DFT results

| crystal | case | method | remark | result |
|---|---|---|---|---|
| a-SiO2-B2O3-ZnO-Al2O3 (molar ratio 59.5:13.1:21.4:6) | - | r²SCAN+rVV10 | a learned potential made the glass; the cells have voids | longitudinal speed of sound 5.10 km/s; transverse speed of sound 2.95 km/s |
| a-N0.5714Si0.4286 | interstitial ruthenium atom (Ru_{i}), average over sites | DFT-r2SCAN | the same calculation in HSE06 failed its lab check in oxides; a learned potential made the glass | transition level above valence band (+3/+2) -0.54 eV; transition level above valence band (+2/+1) 0.48 eV; transition level above valence band (+1/0) 1.40 eV |
| amorphous Si66Mg26La8 oxide | - | r²SCAN+rVV10 | a learned potential made the glass | harmonic heat capacity (100 K) 0.250 J/(g K); harmonic heat capacity (150 K) 0.392 J/(g K); harmonic heat capacity (200 K) 0.508 J/(g K); harmonic heat capacity (250 K) 0.602 J/(g K); harmonic heat capacity (300 K) 0.678 J/(g K); harmonic heat capacity (400 K) 0.791 J/(g K) |
| amorphous GeO2-doped HfO2 (5 mol% GeO2) | - | r²SCAN+rVV10 | a learned potential made the glass | density 9.23 g/cm³ |